DFT results

CaFe2O4-type NaV2O4 was studied in r²SCAN, where its net magnetic moment equals 0.43 μB/atom.